Simulation summary

Within RPBE, a •N=Si2 center near the Si₃N₄ interface with polar GaN surfaces (3.3 Å into the amorphous Si3N4 from interface 2, the N face, (000-1), of GaN against Si3N4, total charge 0, reaction: N-H → bare N + H on a nearby anion) (remark: one path at one site in one model; the reactants have a lower arrangement; not checked against measurements) is found to have an energy of the initial state relative to the neutral passivated site alone of 0.30 eV.